First-principles data

When Sn<sub>Sb</sub> in tetragonal HfScSb (space group P4/nmm) (1-in-8 replacement) is calculated with optB88-vdW, the density of states within about 0.4 eV of the Fermi level is 0.816 states/eV per atom.

We ran MS-B86bl on hexagonal Pd<sub>2</sub>Ge (space group P-62m) and found that its density of states within about 0.4 eV of the Fermi level is 0.243 states/eV per atom.

When Ta<sub>Ru</sub> (q = 0) in tetragonal Ru<sub>2</sub>TaTi<sub>3</sub> (space group P4/mmm) (24-atom simulation cell) is calculated with HSE06, the density of states within about 0.4 eV of the Fermi level is 0.631 states/eV per atom.

When ZnNbF6 (space group R-3) is calculated with PBEsol (remark: doubtful: the average over energy may be far from the value at the Fermi level itself, and can even change the other way), the density of states within about 0.4 eV of the Fermi level is 0.999 states/eV per atom.

When hexagonal Al<sub>2</sub>Pt<sub>4</sub>ScY (space group P-6m2) is calculated with HSE06, the density of states within about 0.4 eV of the Fermi level is 0.423 states/eV per atom.

When a neutral In-on-Pd antisite (14-fold site) in CaPd4In2Sn (space group R-3m) (32-atom cell) is calculated with r2SCAN+SOC, the density of states within about 0.4 eV of the Fermi level is 0.345 states/eV per atom.

When Al<sub>As</sub> in tetragonal ZnPt<sub>5</sub>As (space group P4/mmm) (1-in-4 replacement) is calculated with MS0, the density of states within about 0.4 eV of the Fermi level is 0.550 states/eV per atom.

We ran BEEF-vdW on W<sub>V</sub> in cubic IrMoV<sub>2</sub> (space group Fm-3m) (1-in-16 replacement) and found that its density of states within about 0.4 eV of the Fermi level is 1.239 states/eV per atom.